Relaxed structures from a DFT study of SiHCl3 adsorbed on Ni-terminated δ-Ni2Si(100) (axes b < a < c) precovered with 13.4 Si per nm²

They can include metastable forms and reference structures, such as a clean host or a free molecule. Learned potentials proposed many of the starting structures, and made any amorphous part.

A slab (Cl3HNi48Si39), relaxed in rev-vdW-DF2 with the first 32 atoms held:
91
Lattice="10.2355 0 0 -0.551 10.2207 0 0 0 27.5" pbc="T T F"
Ni 0.311 1.679 6
Ni 7.85 4.234 6
Ni 5.154 6.789 6
Ni 2.457 9.344 6
Ni 4.737 0.949 6.646
Ni 2.041 3.504 6.646
Ni 9.58 6.059 6.646
Ni 6.883 8.614 6.646
Si 9.008 0.055 6.872
Si 6.311 2.61 6.872
Si 3.615 5.165 6.872
Si 0.918 7.72 6.872
Si 2.542 1.332 7.232
Si -0.155 3.887 7.232
Si 7.384 6.443 7.232
Si 4.687 8.998 7.232
Ni 8.507 2.226 7.459
Ni 5.81 4.782 7.459
Ni 3.114 7.337 7.459
Ni 0.417 9.892 7.459
Ni 6.777 0.401 8.104
Ni 4.081 2.956 8.104
Ni 1.384 5.511 8.104
Ni 8.923 8.067 8.104
Ni 0.762 2.154 8.508
Ni 8.3 4.709 8.508
Ni 5.604 7.264 8.508
Ni 2.907 9.819 8.508
Ni 9.268 0.329 9.154
Ni 6.571 2.884 9.154
Ni 3.874 5.439 9.154
Ni 1.178 7.994 9.154
Si 5 1.223 9.298
Si 2.301 3.781 9.298
Si 9.842 6.334 9.299
Si 7.143 8.892 9.299
Si 8.767 2.497 9.737
Si 6.077 5.063 9.687
Si 3.37 7.611 9.737
Si 0.684 10.174 9.686
Ni 2.809 1.614 9.91
Ni 0.101 4.157 9.921
Ni 7.652 6.726 9.905
Ni 4.942 9.268 9.921
Ni 7.236 0.883 10.603
Ni 1.84 5.996 10.603
Ni 4.575 3.478 10.656
Ni 9.421 8.592 10.66
Ni 0.279 1.574 11.098
Ni 7.756 4.197 11.082
Ni 5.121 6.694 11.082
Ni 2.354 9.307 11.098
Ni 4.698 0.938 11.566
Ni 2.031 3.464 11.566
Ni 9.536 6.046 11.567
Ni 6.872 8.57 11.567
Si 6.244 2.554 12.003
Si 3.562 5.095 12.002
Si 0.848 7.663 12.011
Si 8.403 10.203 12.01
Si 2.479 1.266 12.136
Si 7.315 6.37 12.125
Si -0.184 3.858 12.172
Si 4.659 8.967 12.172
Ni 8.499 2.229 12.458
Ni 3.117 7.329 12.458
Ni 5.785 4.755 12.718
Ni 0.393 9.868 12.755
Ni 6.734 0.345 13.048
Ni 1.33 5.465 13.048
Ni 3.939 2.807 13.234
Ni 8.771 7.907 13.227
Si 0.093 1.53 13.907
Si 7.686 4.003 13.941
Si 4.932 6.613 13.942
Si 2.32 9.119 13.907
Si 4.585 0.716 14.056
Si 1.816 3.339 14.056
Si 9.407 5.819 14.064
Si 6.652 8.429 14.064
Si 8.026 1.701 14.701
Si 2.614 6.829 14.7
Si 5.15 4.085 14.846
Si -0.285 9.152 14.85
Si 6.467 0.066 15.476
Si 1.066 5.184 15.476
H 2.319 1.092 15.936
Si 2.323 1.102 17.416
Cl 0.454 1.583 18.089
Cl 3.667 2.504 18.056
Cl 2.325 9.477 18.097

A slab (Cl3HNi48Si39), relaxed in rev-vdW-DF2 with the first 32 atoms held:
91
Lattice="10.2355 0 0 -0.551 10.2207 0 0 0 27.5" pbc="T T F"
Ni 0.311 1.679 6
Ni 7.85 4.234 6
Ni 5.154 6.789 6
Ni 2.457 9.344 6
Ni 4.737 0.949 6.646
Ni 2.041 3.504 6.646
Ni 9.58 6.059 6.646
Ni 6.883 8.614 6.646
Si 9.008 0.055 6.872
Si 6.311 2.61 6.872
Si 3.615 5.165 6.872
Si 0.918 7.72 6.872
Si 2.542 1.332 7.232
Si -0.155 3.887 7.232
Si 7.384 6.443 7.232
Si 4.687 8.998 7.232
Ni 8.507 2.226 7.459
Ni 5.81 4.782 7.459
Ni 3.114 7.337 7.459
Ni 0.417 9.892 7.459
Ni 6.777 0.401 8.104
Ni 4.081 2.956 8.104
Ni 1.384 5.511 8.104
Ni 8.923 8.067 8.104
Ni 0.762 2.154 8.508
Ni 8.3 4.709 8.508
Ni 5.604 7.264 8.508
Ni 2.907 9.819 8.508
Ni 9.268 0.329 9.154
Ni 6.571 2.884 9.154
Ni 3.874 5.439 9.154
Ni 1.178 7.994 9.154
Si 5 1.224 9.3
Si 2.301 3.781 9.298
Si 9.842 6.334 9.298
Si 7.143 8.892 9.299
Si 8.766 2.499 9.736
Si 6.077 5.064 9.686
Si 3.371 7.611 9.737
Si 0.685 10.175 9.685
Ni 2.81 1.615 9.909
Ni 0.101 4.157 9.921
Ni 7.651 6.726 9.906
Ni 4.943 9.268 9.923
Ni 7.236 0.886 10.604
Ni 1.841 5.995 10.601
Ni 4.578 3.48 10.659
Ni 9.421 8.592 10.659
Ni 0.279 1.576 11.095
Ni 7.75 4.195 11.09
Ni 5.121 6.689 11.089
Ni 2.355 9.308 11.096
Ni 4.697 0.937 11.568
Ni 2.031 3.463 11.566
Ni 9.535 6.047 11.565
Ni 6.874 8.571 11.566
Si 6.242 2.553 12.009
Si 3.561 5.095 12.005
Si 0.847 7.664 12.007
Si 8.404 10.204 12.007
Si 2.477 1.265 12.133
Si 7.315 6.371 12.128
Si -0.185 3.858 12.17
Si 4.661 8.969 12.174
Ni 8.504 2.227 12.461
Ni 3.113 7.335 12.455
Ni 5.783 4.756 12.737
Ni 0.392 9.868 12.748
Ni 6.734 0.349 13.047
Ni 1.33 5.463 13.044
Ni 3.937 2.804 13.232
Ni 8.772 7.91 13.228
Si 0.097 1.521 13.925
Si 7.695 4.009 13.931
Si 4.933 6.623 13.932
Si 2.31 9.122 13.92
Si 4.577 0.716 14.065
Si 1.814 3.334 14.056
Si 9.412 5.824 14.062
Si 6.653 8.437 14.065
Si 8.023 1.712 14.701
Si 2.615 6.823 14.688
Si -0.267 9.158 14.847
Si 5.134 4.069 14.854
Si 6.468 0.076 15.472
Si 1.071 5.185 15.472
Cl 2.467 1.362 17.073
Cl 3.268 8.633 17.887
H 0.462 9.323 18.168
Si 1.778 9.967 18.334
Cl 2.558 0.396 20.257

A slab (Cl3HNi48Si39), relaxed in rev-vdW-DF2 with the first 32 atoms held:
91
Lattice="10.2355 0 0 -0.551 10.2207 0 0 0 27.5" pbc="T T F"
Ni 0.311 1.679 6
Ni 7.85 4.234 6
Ni 5.154 6.789 6
Ni 2.457 9.344 6
Ni 4.737 0.949 6.646
Ni 2.041 3.504 6.646
Ni 9.58 6.059 6.646
Ni 6.883 8.614 6.646
Si 9.008 0.055 6.872
Si 6.311 2.61 6.872
Si 3.615 5.165 6.872
Si 0.918 7.72 6.872
Si 2.542 1.332 7.232
Si -0.155 3.887 7.232
Si 7.384 6.443 7.232
Si 4.687 8.998 7.232
Ni 8.507 2.226 7.459
Ni 5.81 4.782 7.459
Ni 3.114 7.337 7.459
Ni 0.417 9.892 7.459
Ni 6.777 0.401 8.104
Ni 4.081 2.956 8.104
Ni 1.384 5.511 8.104
Ni 8.923 8.067 8.104
Ni 0.762 2.154 8.508
Ni 8.3 4.709 8.508
Ni 5.604 7.264 8.508
Ni 2.907 9.819 8.508
Ni 9.268 0.329 9.154
Ni 6.571 2.884 9.154
Ni 3.874 5.439 9.154
Ni 1.178 7.994 9.154
Si 5 1.223 9.298
Si 2.301 3.781 9.298
Si 9.842 6.334 9.299
Si 7.143 8.892 9.299
Si 8.767 2.497 9.737
Si 6.077 5.063 9.687
Si 3.37 7.611 9.737
Si 0.684 10.174 9.686
Ni 2.809 1.614 9.91
Ni 0.101 4.157 9.921
Ni 7.652 6.726 9.905
Ni 4.943 9.268 9.921
Ni 7.236 0.883 10.603
Ni 1.841 5.996 10.603
Ni 4.575 3.478 10.656
Ni 9.421 8.593 10.661
Ni 0.279 1.574 11.098
Ni 7.756 4.197 11.082
Ni 5.121 6.694 11.082
Ni 2.354 9.307 11.098
Ni 4.698 0.938 11.566
Ni 2.031 3.464 11.566
Ni 9.536 6.047 11.567
Ni 6.873 8.57 11.567
Si 6.244 2.554 12.002
Si 3.562 5.095 12.002
Si 0.848 7.663 12.011
Si 8.403 10.203 12.01
Si 2.479 1.266 12.136
Si 7.315 6.37 12.126
Si -0.184 3.858 12.172
Si 4.659 8.967 12.172
Ni 8.499 2.229 12.457
Ni 3.117 7.33 12.458
Ni 5.785 4.755 12.718
Ni 0.394 9.867 12.755
Ni 6.734 0.345 13.048
Ni 1.331 5.466 13.048
Ni 3.939 2.807 13.234
Ni 8.771 7.907 13.228
Si 0.093 1.531 13.906
Si 7.687 4.004 13.941
Si 4.932 6.614 13.941
Si 2.32 9.119 13.908
Si 4.585 0.716 14.056
Si 1.816 3.34 14.056
Si 9.407 5.819 14.064
Si 6.652 8.43 14.065
Si 8.026 1.702 14.7
Si 2.615 6.829 14.701
Si 5.15 4.085 14.846
Si -0.284 9.154 14.85
Si 6.467 0.067 15.477
Si 1.066 5.184 15.476
H 2.323 1.097 15.935
Si 2.312 1.124 17.415
Cl 0.43 1.592 18.064
Cl 3.632 2.55 18.052
Cl 2.327 9.513 18.122

A slab (Cl3HNi48Si39), relaxed in rev-vdW-DF2 with the first 32 atoms held:
91
Lattice="10.2355 0 0 -0.551 10.2207 0 0 0 27.5" pbc="T T F"
Ni 0.311 1.679 6
Ni 7.85 4.234 6
Ni 5.154 6.789 6
Ni 2.457 9.344 6
Ni 4.737 0.949 6.646
Ni 2.041 3.504 6.646
Ni 9.58 6.059 6.646
Ni 6.883 8.614 6.646
Si 9.008 0.055 6.872
Si 6.311 2.61 6.872
Si 3.615 5.165 6.872
Si 0.918 7.72 6.872
Si 2.542 1.332 7.232
Si -0.155 3.887 7.232
Si 7.384 6.443 7.232
Si 4.687 8.998 7.232
Ni 8.507 2.226 7.459
Ni 5.81 4.782 7.459
Ni 3.114 7.337 7.459
Ni 0.417 9.892 7.459
Ni 6.777 0.401 8.104
Ni 4.081 2.956 8.104
Ni 1.384 5.511 8.104
Ni 8.923 8.067 8.104
Ni 0.762 2.154 8.508
Ni 8.3 4.709 8.508
Ni 5.604 7.264 8.508
Ni 2.907 9.819 8.508
Ni 9.268 0.329 9.154
Ni 6.571 2.884 9.154
Ni 3.874 5.439 9.154
Ni 1.178 7.994 9.154
Si 5 1.223 9.299
Si 2.301 3.781 9.299
Si 9.842 6.334 9.298
Si 7.143 8.891 9.297
Si 8.765 2.499 9.737
Si 6.077 5.064 9.687
Si 3.372 7.609 9.736
Si 0.684 10.173 9.686
Ni 2.809 1.615 9.906
Ni 0.101 4.157 9.922
Ni 7.652 6.725 9.907
Ni 4.943 9.267 9.921
Ni 7.234 0.885 10.603
Ni 1.843 5.995 10.604
Ni 4.577 3.48 10.658
Ni 9.419 8.589 10.658
Ni 0.279 1.579 11.088
Ni 7.75 4.197 11.094
Ni 5.121 6.689 11.092
Ni 2.359 9.304 11.088
Ni 4.694 0.935 11.567
Ni 2.032 3.46 11.567
Ni 9.539 6.047 11.566
Ni 6.872 8.574 11.565
Si 6.24 2.553 12.007
Si 3.562 5.094 12.008
Si 0.851 7.663 12.007
Si 8.404 10.204 12.004
Si 2.474 1.26 12.128
Si 7.319 6.376 12.131
Si -0.181 3.857 12.172
Si 4.658 8.966 12.173
Ni 8.507 2.223 12.457
Ni 3.112 7.335 12.464
Ni 5.783 4.758 12.739
Ni 0.392 9.864 12.733
Ni 6.726 0.351 13.047
Ni 1.339 5.458 13.048
Ni 3.933 2.799 13.229
Ni 8.778 7.916 13.228
Si 0.092 1.51 13.931
Si 7.703 4.012 13.907
Si 4.939 6.627 13.93
Si 2.3 9.117 13.934
Si 4.569 0.712 14.064
Si 1.813 3.323 14.063
Si 9.418 5.83 14.059
Si 6.658 8.44 14.059
Si 8.01 1.711 14.691
Si 2.63 6.821 14.704
Si 5.136 4.05 14.848
Si -0.263 9.18 14.852
Si 6.462 0.071 15.474
Si 1.075 5.183 15.469
H 8.587 3.868 16.898
Cl 7.317 6.47 17.102
Si 7.989 4.719 17.949
Cl 6.421 3.739 18.814
Cl 9.397 5.168 19.358
